Simulation summary

Within TASK, interstitial H near the interface of Si0.5Ge0.5 on Si(001) with the Si0.5Ge0.5 coherently strained (4.2 Å into the Si0.5Ge0.5 from interface 1, bonded to 2 Si at charge +1, bonded to 1 Si at charge -1) (remark: one site in one model; shallow levels aren't counted) is found to have a lowest-energy charge state with the Fermi level at the Si0.5Ge0.5 valence band edge of 1 e and a stable charge q at the Si0.5Ge0.5 conduction-band edge Fermi level position of -1 e.
Within TASK, interstitial hydrogen near the interface of SiO2 with Si0.5Ge0.5(001) pseudomorphically strained to Si (2.1 Å into the Si0.5Ge0.5 from interface 1, bonded to 2 Si at charge +1, bonded to 1 Si at charge -1) (remark: one site in one model; shallow levels aren't counted; its depth differs with its charge) is found to have a lowest-energy charge state with the Fermi level at the Si0.5Ge0.5 valence band edge of 1 e and a stable charge q at the Si0.5Ge0.5 conduction-band edge Fermi level position of -1 e.